Computed values

KBaMnH6 (space group F-43m) by r2SCAN → formation energy -0.34 eV/atom